Within rev-vdW-DF2, an ordered monolayer of the amine C12H27N (R-NH2 → RNH2*, R = dodecyl) on unmodified iridium (111) (5.24 molecules per nm², 1 per cell) (remark: this kind of calculation missed its lab check; such tilts were far too large) is found to have a tilt of the tails from the surface normal of 4 degrees. Within rev-vdW-DF2, an ordered monolayer of the sulfonic acid C8H18O3S (R-SO3H → RSO3* + ½ H2, R = octyl) on bare Au(111) (4.58 molecules per nm², 1 per cell) (remark: this kind of calculation missed its lab check; such tilts were far too large; without the herringbone reconstruction) is found to have a tilt of the tails from the surface normal of 38 degrees. An ordered monolayer of the thiol C8H18S (R-SH → RS* + ½ H2, R = octyl) on unmodified aluminum (111) (4.84 molecules per nm², 1 per cell) was studied in rev-vdW-DF2 (remark: this kind of calculation missed its lab check; such tilts were far too large), where its tilt of the tails from the surface normal equals 33 degrees. Within rev-vdW-DF2, an ordered monolayer of the thiol C12H23F3S (R-SH → RS* + ½ H2, R = 12,12,12-trifluorododecyl) on bare TiN(100) surface (3.74 molecules per nm², 1 per cell) (remark: this kind of calculation missed its lab check; such tilts were far too large) is found to have a tilt of the tails from the surface normal of 53 degrees.